Within PET-OMAD-S (machine-learned potential), tetragonal NaKPdH2 (space group I4mm) is found to have a frequency of the lowest Γ-point optical mode (negative values denote imaginary frequencies) of 101.2 cm^-1.
Within MACE-MPA-0 (machine-learned potential), trigonal MgCu3In2 (space group P-3m1) is found to have a frequency of the lowest Γ-point optical mode (negative values denote imaginary frequencies) of 42.52 cm^-1.
tetragonal SnBiO2I (space group I4mm) was studied in rev-vdW-DF2, where its frequency of the lowest Γ-point optical mode (negative values denote imaginary frequencies) equals 64.49 cm^-1, its directionally averaged lattice thermal conductivity κL at room temperature equals 3.522 W m⁻¹ K⁻¹, its κL perpendicular to c at room temperature equals 4.893 W m⁻¹ K⁻¹, its κL,c(300 K) equals 0.778 W m⁻¹ K⁻¹ and its isotropic average of the lattice thermal conductivity tensor at room temperature in the absence of isotopic disorder equals 3.529 W m⁻¹ K⁻¹.
monoclinic ordered Ga0.25Al0.75P0.75As0.25 (space group Pm) was studied in MACE-MPA-0 (machine-learned potential), where its frequency of the lowest Γ-point optical mode (negative values denote imaginary frequencies) equals 87.37 cm^-1.